Calculated properties

compound & system & functional & result \\
\hline
Al0.75Sc0.25N (zinc blende, compensating vacancies: 2.08% of cation sites, 2.08% of N sites) & fully relaxed, single Al35Sc12N47 SQS & r2SCAN+rVV10 & ECN of Al 3.9; d_mean(Al), bond length 1.898 angstrom; ECN of Sc 3.9; d_mean(Sc), bond length 2.070 angstrom; ECN of N 3.8; d_mean(N), bond length 1.927 angstrom \\
(Al, Cl)-codoped Pbcn Hf0.5Zr0.5O2 with 6.25% of the cations replaced by Al and 3.12% of the anions by Cl & fully relaxed, single Hf15Zr15Al2O62Cl2 SQS & r2SCAN+rVV10 & ECN of Al 5.1; d_mean(Al), bond length 1.909 angstrom; ECN of Hf 5.7; d_mean(Hf), bond length 2.082 angstrom; ECN of Zr 5.6; d_mean(Zr), bond length 2.096 angstrom \\
rock salt Al0.67Sc0.33N with P on 2.08% of the anion sites & fully relaxed, single Al32Sc16PN47 SQS & r2SCAN+rVV10 & ECN of Al 5.7; d_mean(Al), bond length 2.064 angstrom; ECN of Sc 5.8; d_mean(Sc), bond length 2.174 angstrom; ECN of N 5.7; d_mean(N), bond length 2.094 angstrom \\
beryllium and tin co-doped AlN, hexagonal BN-like polymorph with planarity enforced, 4.17% and 4.17% of cation sites respectively & fully relaxed, single Al44Be2Sn2N48 SQS & r2SCAN+rVV10 & ECN of Al 4.6; d_mean(Al), bond length 1.942 angstrom; ECN of Be 3.7; d_mean(Be), bond length 1.862 angstrom; ECN of Sn 4.8; d_mean(Sn), bond length 2.057 angstrom \\